First-principles data

PET-OMat-S (machine-learned potential) gives intermetallic Nb3Mn2Ag (space group P4/mmm) a bulk modulus of 163 GPa.